Compound; Symmetry; System; Functional; Remark; Result
Co(CH2CHCH2)(CO)* → Co(CH2CHCH2)* + CO* on Co/Si-terminated CoSi2(110); -; -; RPBE//rev-vdW-DF2; this method puts whole depositions too far uphill; ΔE_rxn (species adsorbed separately) -1.06 eV
cubic Y2O3; No. 206; point defect Ge_Y, on Y bonded to 6 O at 2.28 Å on average, magnetization 1 μB per cell at charge 0 and 0 μB per cell at charge -1; DD-r2SCAN; "one charge is never the lowest (negative U); such values missed their lab check"; "Franck–Condon relaxation energy in charge state 0 after a vertical transition from charge state -1 1.51 eV; Franck–Condon relaxation energy in charge state -1 after a vertical transition from charge state 0 1.73 eV"
indium- and tungsten-doped TiO2 anatase (2 In and 1 W in place of titanium in 16 formula units); -; most stable arrangement identified, C2 cell fully relaxed at 0 GPa; r2SCAN+rVV10; not checked against measurements; "relative contribution of O orbitals to the VB edge 0.96; proportion of the conduction band edge derived from titanium states 0.98"
SbBr3(s); -; crystalline molecular solid, Pnma symmetry, primitive-cell Z = 4; r2SCAN+rVV10//rev-vdW-DF2; "the same calculation in rev-vdW-DF2 missed its lab check on differences between like compounds; melting and decomposition are ignored; the crystal's vibrations may need more k-points"; "decadic logarithm of the saturation pressure p_sat in Pa at 25 °C 0.4; decadic logarithm of the saturation pressure p_sat in Pa at 50 °C 1.5; decadic logarithm of the saturation pressure p_sat in Pa at 100 °C 3.2; decadic logarithm of the saturation pressure p_sat in Pa at 150 °C 4.4; sublimation temperature at 1 Torr vapor pressure 340 K"
HfO2; Pca21; N on O's site, on the O site with 3 Hf neighbours at a mean 2.10 Å, net spin 1 μB at charge +2 and 0 μB at charge +1, in a metastable form at charge +2; DD-r2SCAN; -; "ΔQ (+2/+1) 3.27 amu^½ Å; largest atom displacement on changing charge state, +2/+1 0.25 Å"
hexagonal InN; -; point defect Au_In; DD-RSH-CAM; -; "shortest Au–N bond length, q = +2 2.04 Å; off-centre displacement of the Au atom at charge +2 0.95 Å"
amorphous In-Ga oxide (In:Ga = 1:2); -; Ga atom (bonded to 5 O at 1.85 to 2.10 Å), defect-free, quenched sample 7; DFT (r2SCAN); "such values missed their lab check; a learned potential made the glass"; "C_Q(⁷¹Ga) -28.2 MHz; quadrupolar asymmetry parameter ηQ 0.18"
pristine GaN(10-10); -; "surface Ga atom (bonded to 3 N, and to O of the adsorbate; level with the adsorbate-free surface's top heavy atom; one of 2 alike) beside reacted HCOOH (split into CHO2 (on Ga) and H (on N)), θ = 1.01 nm⁻²"; r2SCAN ΔSCF on r2SCAN+rVV10 geometries; "its lab check passed, but had no case like this; other products may be lower"; "Ga 2p3/2 BE shift from the substrate signal 0.25 eV; initial-state component of the Ga 2p3/2 binding energy shift with respect to the substrate line -0.04 eV; final-state component of the Ga 2p3/2 CLS (referenced to the substrate line) 0.29 eV"
Ge(100)-(2×1), with one H on each dimer atom; -; recoil ejection of H from the surface, kick 25° from the outward normal at a random open azimuth to the H atom, which has 1 H-Ge bond to the surface and is outermost, 1.28 nm² cell at 0 K; DFT (r2SCAN); -; "H–Ge distance (bond to the surface, before recoil) 1.55 Å; Bader charge on the kicked H atom before the kick -0.28 e"
the reaction Mo(C6H6)2(g) + 2 SiH2I2(g) → MoSi2(s) + 6 C2H2(g) + 2 H2(g) + 4 I(g); -; -; rev-vdW-DF2; this method missed its lab check, putting depositions too far uphill; "reaction energy without zero-point or thermal corrections 18.19 eV; reaction Gibbs energy at 200 °C with all gaseous species at partial pressures of 1 bar 11.59 eV; reaction Gibbs energy at 300 °C with all gaseous species at partial pressures of 1 bar 10.33 eV; reaction Gibbs energy at 400 °C with all gaseous species at partial pressures of 1 bar 9.06 eV"
rutile GeO2; -; point defect Rh_Ge, charge -1, atom: Ge with 6 O at 1.84 to 1.92 Å, 2.9 Å from the defect; DFT (r2SCAN); -; "ground-state Bader charge of Ge 2.59 e; Bader charge difference Δq of Ge (defective minus pristine crystal) 0.01 e"
H_i near the interface between amorphous SiO2 and β-Ga2O3(-201); -; 1.6 Å into the amorphous SiO2 from interface 2, bonded to 1 O at charge +1, bonded to 1 Ga at charge -1, Fermi level at the VBM of β-Ga2O3, against H2 molecules; DFT (r2SCAN); "one site in one model; not checked against measurements"; ΔHf (q = -1) 3.03 eV
the aqueous oxidation of the Si-H bond of Si(SiH3)(CH3)(OH)-H (a cluster model of silicon with carbon) by peracetic acid; -; 3 further explicit waters, etchant at 1 mol/L, multistep oxidation; ωB97M-V/SMD//B3LYP-D4; this method missed its lab check; "ΔG‡ component at 25 °C from the electronic energy in vacuum 48.8 kJ/mol; continuum solvation term of the activation Gibbs energy ΔG‡ at 25 °C -0.4 kJ/mol; ΔZPE‡ at 25 °C 4.9 kJ/mol; thermal enthalpy part of the Gibbs energy barrier at 25 °C -1.8 kJ/mol"
gaseous VH(OEt)3⁺; -; triplet, rearranged, cation of: triethoxohydridovanadium; ωB97X-D3(BJ); -; "shortest V–H distance 2.687 Å; shortest V–O distance 1.715 Å"
oxygen at an interstitial site near the junction of monoclinic-phase ZrO2(001) and amorphous SiO2; -; 2.4 Å into the monoclinic ZrO2 from interface 1, bonded to 1 O at charge +2, bonded to 1 Si + 1 Zr at charge -2; hybrid DFT (HSE06); "one site in one model; the defect moves or rebonds away from this site; this method missed its lab check"; "effective correlation energy U_eff at charge state 0 1.42 eV; effective correlation energy U_eff at charge state -1 -0.49 eV"
α-cristobalite SiO2(101) with 4.9 single silanols per nm²; -; "band of the bend of OH bonded to Al (mixed with the motion of the slab's own bonds; the lower in wavenumber of 2 such; one mode per cell) at the reacting site before the step Al-O-H* + Hf(NMe2)4 → Al-O-Hf(NMe2)3* + HNMe2 (earlier: AlMe3 monomer binds at O-H and loses Me as CH4, then H2O replaces the grafted group's Me with OH, releasing CH4 (twice)), 1.6 nm² cell"; r2SCAN+rVV10; "not checked against measurements; less sure, as it couples to atoms that were held"; infrared band strength per cell for out-of-plane polarisation 1.2 km/mol
reaction Si3H8* → SiH3SiH2* + SiH3* on Si/Ti-terminated C54-TiSi2(131) (axes a < b < c); -; -; harmonic transition-state theory on rev-vdW-DF2; "this method missed its lab check on barriers; an adsorbate has partly split; it probably has a faster way to split; only an estimate, as no saddle converged"; lg(k_rev/s⁻¹) at 300 °C, site-normalised, unit coverages 0.1
bare Pnma-NiSi(010) (shortest cell edge along b); -; C atom (bonded to H, 2 C and Co, and to Si of the surface) of intact adsorbed CoCp(CO)2, θ = 0.89 nm⁻²; PBEsol ΔSCF on r2SCAN+rVV10 geometries; "not checked against measurements; the thin slab distorts; the surface is metastable, as it has a lower form; partly dissociated, with a bond stretched by over 18%"; core-level C 1s binding-energy shift (relative to C bonded to H, 2 C and Co in gaseous CoCp(CO)2, after adding the adsorbate-free surface's work function) -2.17 eV
single-layer SnS-type PbGeSe2 with upper Ge/Se and lower Pb/Se atoms; -; zigzag-polarized form, at the polar phase's lattice; DFT (PBEsol); not checked against measurements; relative energy E_rel with the polar configuration as reference 54.48 meV per 4-atom cell
CH3* on CH2CHCH2-precovered Ir(111), 2.9 CH2CHCH2 nm⁻²; -; surface cell area 1.03 nm²; optB88-vdW//rev-vdW-DF2; the same calculation in rev-vdW-DF2 missed its lab check on clean surfaces; "ΔE_ads (negative for stable adsorption) -2.02 eV; shift in adsorption energy vs. the clean surface (positive if weaker) 0.18 eV"
SiH3N(C(CH3)(NCH(CH3)2))(CH(CH3)2)* → iPr-amd* + SiH3* on the Co/Si-terminated CoSi(100) surface; -; iPr-amd: N,N'-diisopropylacetamidinate; r2SCAN+rVV10//rev-vdW-DF2; "the same calculation in rev-vdW-DF2 missed its lab check; a lower, chelated state may have been missed; a lower path, on which other bonds change too, may exist; it probably has a faster way to split; the slab's lower magnetic state isn't used"; activation energy (Ea) relative to the adsorbed reactant state 1.77 eV
amorphous In-Ga-Zn oxide (In:Ga:Zn = 1:3:6); -; O atom (bonded to 3 In at 2.09 to 2.28 Å), defect-free, quenched sample 8; DFT (r2SCAN); "such values missed their lab check; a learned potential made the glass"; "¹⁷O quadrupole coupling constant (C_Q) 5.34 MHz; quadrupolar asymmetry parameter ηQ 0.68"
4H-SiC; -; H_i–O_C complex, quasi-cubic (k) C site, total magnetic moment 1 μB for q = 0 and 0 μB for q = -1, metastable configuration for q = 0; DFT (r2SCAN); "one vibration describes it poorly; one charge would lose its carrier to a band; from an extrapolated curve; such values missed their lab check"; mean number of phonons emitted (Huang–Rhys factor) on relaxing in charge state -1 from the charge 0 geometry 20
Au; Fm-3m; Be on Au's site at the intrinsic stacking fault on (111); r2SCAN (VASP); -; relaxation volume far from the fault -3.8 Å^3
CH3CH2I_ad on the rhodium (111) facet already bearing Cp ligands at a surface density of 1.9 nm⁻²; -; surface cell area 1.57 nm²; RPBE//rev-vdW-DF2; "the same calculation in rev-vdW-DF2 missed its lab check on clean surfaces; the clean surface's cell may differ in width"; shift in adsorption energy vs. the clean surface (positive if weaker) 0.45 eV
W on Zn's site with added H near the interface of amorphous HfO2 on amorphous InGaZn4O7; -; 0.3 Å into the amorphous HfO2 from interface 1; hybrid DFT (HSE06); "one site in one model; one charge is only metastable; the glass itself may hold the carrier; includes a wider rearrangement of the stack; its depth differs with its charge; this method missed its lab check"; thermodynamic charge-state transition energy (+2/+1) measured from the valence band top of amorphous InGaZn4O7 3.22 eV
O vacancy holding one H in amorphous In-Mg oxide (In:Mg = 5:1); -; averaged across sites; DD-PBE0; "a learned potential made the glass; not checked against measurements; in r2SCAN it would probably ionise first at some sites"; lowest barrier for a single H hop between metal atoms, charge state +1 1.22 eV
Ti5Si3; P63/mcm; Ar migration by the interstitial mechanism, in the fastest direction, along [001], under 1 bar of Ar, as if the solution stayed dilute and no compound formed; PBEsol + harmonic transition-state theory on rescaled r2SCAN geometries and vibrations; "not checked against measurements; one saddle of the network is mostly a move of host atoms, with an assumed prefactor"; "log10 P (permeability in atoms/m/s, T = 100 °C) -74.1; log10 P (permeability in atoms/m/s, T = 400 °C) -34.6; log10 P (permeability in atoms/m/s, T = 800 °C) -16.3"
Cl⁻ coordination to aqueous [HfCl2(H2O)5]²⁺ forming [HfCl3(H2O)4]⁺ and releasing H2O; -; -; PBE0-D3(BJ)/SMD//B3LYP-D4 with no outer waters; "the same calculation in ωB97M-V/SMD missed its lab check; the method's mean absolute error on like measurements is 10.0 log units"; lg K for complex formation at 25 °C 10.6
surface-hydroxylated α-Al2O3(1-102) with both non-bridging (4.1 nm⁻²) and bridging (4.1 nm⁻²) OH; -; "band of the bend of OH bonded to three Al (the higher in wavenumber of 2 such; 3 modes per cell) at the reacting site before the step O-H* + SiMe3(NMe2) → O-SiMe3* + HNMe2, cell area 1.2 nm²"; DFT (PBEsol); not checked against measurements; infrared band strength per cell for out-of-plane polarisation 12 km/mol
cubic RhAl; No. 221; Ga dissolved, Δμi ≤ 0 and vacancy E_f ≥ 0 as the only bounds on the rich limits, no limits from other compounds; PBEsol on r2SCAN geometries; the same calculation in r2SCAN missed its lab check; "Q (V_Al mechanism, equilibrium, Rh-rich, from the most stable site) 2.08 eV; equilibrium Ea for Al-vacancy-assisted diffusion from the ground-state site, Al-rich 4.02 eV"
ordered Hf0.5Zr0.5O2; No. 7; point defect Y_Zr, spin state with total moment 1 μB for defect charge 0 and 0 μB for defect charge -1; DFT (r2SCAN); "the same atoms are lower as another defect; from an extrapolated curve; such values missed their lab check"; "Franck–Condon relaxation energy in charge state 0 after a vertical transition from charge state -1 0.71 eV; mean number of phonons emitted (Huang–Rhys factor) on relaxing in charge state 0 from the charge -1 geometry 23"